{"formula": "tetragonal BaTiO3(001) film (space group P4mm) between two short-circuited SrO-terminated SrRuO3(001) electrodes", "case": "17 cation planes thick, ending in TiO2, at -0.6% biaxial strain, cubic perovskite SrRuO3 strained to fit the film, abrupt single-domain model, at the interface that the polarization points away from", "xc": "r2SCAN+rVV10", "remark": "not checked against measurements", "areal density of Ti(film)–O(electrode) contacts [per nm²]": 6.4, "shortest contact distance between film Ti and electrode O atoms [angstrom]": 2.01, "average length of interfacial contacts between Ti atoms of the film and O atoms of the electrode [angstrom]": 2.01, "areal density of O(film)–Sr(electrode) contacts [per nm²]": 25.7, "shortest contact distance between film O and electrode Sr atoms [angstrom]": 2.68, "average length of interfacial contacts between O atoms of the film and Sr atoms of the electrode [angstrom]": 2.68}